{"formula": "tetragonal ZrOTe", "sg": "P4/nmm, No. 129", "xc": "r²SCAN with spin–orbit coupling", "remark": "The undoped crystal's own electrons and holes change the coefficient by 10 μV/K or more up to 10¹⁸ per cm³ at 600 K and up to 10¹⁹ at 900 K, and the second set's often at heavier doping and lower temperature too. Those values hang on the gap, and on giving electrons and holes the same relaxation time. r2SCAN usually makes a gap too narrow. HSE06 gives these bands a gap of 1.04 eV", "Seebeck coefficient Sa of the undoped material at 300 K [μV K⁻¹]": 490, "thermopower S (undoped, c direction, 300 K) [μV K⁻¹]": 70}